Calculated properties

Calculations on In3P2Sb in C222_1 with r2SCAN (remark: doubtful: it includes the strain energy of another functional's geometry) yield an E − E(I-4m2 ordering) of -10.38 meV/atom.